{"compound": "Hf4CP", "space_group": "I41md", "method": "r2SCAN meta-GGA", "mass density [g/cm3]": 11.21, "nearest-neighbor distance averaged over all atoms [Å]": 2.294, "lattice parameter along the a axis [Å]": 7.951, "c [Å]": 7.094, "average of the 6 shortest interatomic distances from the P site [Å]": 2.504}
{"compound": "ordered Sn0.1875Ge0.75Si0.0625", "space_group": "R3m", "system": "(0001) biaxial strain, ε = +0.8%", "method": "r2SCAN meta-GGA", "cell volume per atom [Å³/atom]": 25}
{"compound": "indium gallium scandium nitride InGa2Sc3N6", "space_group": "Amm2", "system": "(001) biaxial strain, ε = +2%", "method": "GGA-PBEsol", "cell volume per atom [Å³/atom]": 13}
{"compound": "GeSiC", "space_group": "Ima2", "system": "at 6 GPa", "method": "r2SCAN meta-GGA", "cell volume per atom [Å³/atom]": 13}
{"compound": "copper zirconium telluride Cu2ZrTe3", "space_group": "P21/m", "method": "HSE06+D3(BJ)", "remark": "doubtful", "calculated energy gap [eV]": 0.4}
{"compound": "molybdenum chromium nitride Mo2CrN", "space_group": "P63/mmc", "method": "DFT-LDA", "remark": "doubtful: it includes the strain energy of another functional's geometry", "enthalpy of formation [eV per atom]": 0.0}
{"compound": "CrMg3 intermetallic", "space_group": "I4/mmm", "method": "HISS", "density of states within about 0.2 eV of the Fermi energy [states/eV per atom]": 0.334, "DOS spin polarization near EF [%]": -13.50, "highest spin magnetic moment among all atomic sites [μB]": 4.463}
{"compound": "calcium lanthanum platinum silicide CaLaPt2Si4", "space_group": "Amm2", "method": "r2SCAN+rVV10", "enthalpy of formation [eV per atom]": -1.0}
{"compound": "wurtzite CdS", "space_group": "P63mc", "system": "(10-10) biaxial strain, ε = -1%", "experimental value": "unstrained CdS (P63mc): electron mass = 0.2 m_e (0 K)", "method": "rSCAN", "electron effective mass [m0]": 0.15}
{"compound": "Ba2NiO2F2", "space_group": "I4/mmm", "method": "SevenNet-l3i5 (machine-learned potential)", "remark": "without LO-TO splitting", "maximum zone-center phonon frequency (no LO-TO splitting) [cm^-1]": 331}
{"compound": "ordered Mo1.5W1.5Si", "space_group": "R32", "system": "(0001) biaxial strain, ε = +2%", "method": "vdW-DF3-opt2", "density of states within about 0.2 eV of the Fermi energy [states/eV per atom]": 0.479}
{"compound": "GeSe2", "space_group": "Fdd2", "system": "+1.2% biaxial strain in the (100) plane", "method": "r2SCAN meta-GGA", "cell volume per atom [Å³/atom]": 31}
{"compound": "ScTiCu4In2", "space_group": "P4/mmm", "system": "P4/mmm order with 100% unlike pairs", "method": "r2SCAN meta-GGA", "density of states within about 0.4 eV of the Fermi energy [states/eV per atom]": 0.332}
{"compound": "Ti3NbNi2 intermetallic", "space_group": "P4/mmm", "method": "PET-OMat-S (machine-learned potential)", "polycrystalline shear modulus in the Voigt-Reuss-Hill approximation [GPa]": 24.98, "modulus of elasticity (Hill average) [GPa]": 70.76, "elastic stiffness c11 [GPa]": 164.7, "elastic stiffness c12 [GPa]": 158.4, "elastic stiffness c13 [GPa]": 112.0, "elastic stiffness c33 [GPa]": 180.9}
{"compound": "Rh7Pt intermetallic", "space_group": "Fmm2", "method": "GGA-PBEsol", "cell volume per atom [Å³/atom]": 14}
{"compound": "mercury telluride HgTe", "space_group": "P63/mmc", "system": "under 4 GPa", "method": "GGA-PBEsol", "remark": "doubtful: two programs disagree under PBEsol", "reflectance at 589 nm [%]": 42.54, "589 nm extinction coefficient": 1.326}